First-principles data

orthorhombic CdHg2S2Se [Cmc2_1] by PBEsol+D3(BJ) (remark: doubtful: it includes the strain energy of another functional's geometry) => formation enthalpy -0.3 eV atom⁻¹
cubic As3Ga2PSb2 [F-43m] by DFT-r2SCAN => V/N 28 Å3/atom
tetragonal Cs3FeO4 [I4/mmm] by MACE-MPA-0 (machine-learned potential) (remark: without LO-TO splitting) => highest-frequency Γ mode without LO–TO splitting 555 cm⁻¹
tetragonal Co2LaZn2 [I4/mmm] by DFT-PBEsol => lowest zone-center optical phonon frequency (negative if imaginary) 88.34 cm⁻¹
cubic AtHg [Fm-3m] by DFT-HSE06 (remark: doubtful: the cell is unstable against strain in DFT) => C11 -3.17 GPa, C12 40.09 GPa, C44 3.96 GPa
orthorhombic Co2NbRu2W [Imm2] by DFT-PBEsol => mean density of states in a window of roughly ±0.2 eV centred on EF 1.475 states/eV per atom, spin polarization around the Fermi energy -0.57 %, highest spin magnetic moment among all atomic sites 0.225 μB
trigonal Cl6Hf2Li [P-31m], P = 0.5 GPa by BLYP => V/N 23 Å3/atom
orthorhombic S4Se4VW3 [Imm2] by r²SCAN+D3(BJ) => density ρ 7.595 g/cm^3, mean NN distance 2.418 Å, a-axis lattice constant 3.235 Å, cell length b 25.26 Å, lattice parameter c 5.600 Å, mean distance d_avg of the 6 nearest atoms from the V site 2.426 Å